- RbCaCl3 (space group R3c), (11-20) surface, 11.3 Å film: PBEsol surface energy 0.27 J/m^2